Calculated properties

At the DFT-LDA level, MnFeSn [No. 194] shows a N(E) within ~0.2 eV of EF of 1.176 states/eV per atom, a spin polarization around the Fermi energy of -23.71 % and a maximum spin magnetic moment on a single atom of 2.457 Bohr magnetons.

According to GGA-PBE, PdCuNiSn [No. 216] (constrained to the AgCuNiSn lattice) has a N(E) within ~0.2 eV of EF of 0.594 states/eV per atom, a mean Fermi speed of 6.065 10⁵ m/s and a maximum spin magnetic moment on a single atom of 0.000 Bohr magnetons.

At the GGA-PBE level, beta-lithium aluminide [No. 227] (at a pressure of 12 GPa) shows a N(E) within ~0.2 eV of EF of 0.155 states/eV per atom and a mean Fermi speed of 5.223 10⁵ m/s.

At the optB86b-vdW level, Ti5C2N3 [No. 139] ((110) biaxial strain, ε = -0.5%) shows a N(E) within ~0.2 eV of EF of 0.336 states/eV per atom.

At the r²SCAN level, orthorhombic iridium monosilicide shows a N(E) within ~0.2 eV of EF of 0.346 states/eV per atom.

According to GGA-PBEsol, TaZrGe2 [No. 65] (at a pressure of 5 GPa) has a N(E) within ~0.2 eV of EF of 0.430 states/eV per atom and a mean Fermi speed of 5.342 10⁵ m/s.

According to r²SCAN, ZrSi3C2Ge2 [No. 156] has a N(E) within ~0.2 eV of EF of 0.269 states/eV per atom.

According to GGA-PBEsol, LiCuInS3 [No. 44] (at a pressure of 3 GPa) has a N(E) within ~0.2 eV of EF of 0.353 states/eV per atom.

At the GGA-PBEsol level, NiCo2Al6 [No. 123] (at a pressure of 4 GPa) shows a N(E) within ~0.2 eV of EF of 0.493 states/eV per atom.

At the GGA-PBE level, rock-salt InN [Fm-3m] (+1.5% biaxial strain in the (001) plane) (remark: doubtful) shows a N(E) within ~0.2 eV of EF of 0.011 states/eV per atom.

At the GGA-PBEsol level, bcc barium shows a N(E) within ~0.2 eV of EF of 1.213 states/eV per atom, a mean Fermi speed of 4.013 10⁵ m/s, a Voigt–Reuss–Hill shear modulus of 6.41 GPa, a Young's modulus (Voigt–Reuss–Hill average) of 15.63 GPa, a C11 of 12.87 GPa and a C12 of 7.47 GPa. In experiments on Ba (Im-3m), the shear modulus is 4.86 GPa (bcc, 298 K, annealed), the Young's modulus is 12.7 GPa (293 K, low reliability), the C11 is 12.6 GPa (single crystal) and the C12 is 8 GPa (single crystal).

According to r²SCAN, Cr2Tl [I4/mmm] (+1.5% uniaxial strain along [001]) has a N(E) within ~0.2 eV of EF of 0.779 states/eV per atom and a mean Fermi speed of 3.540 10⁵ m/s.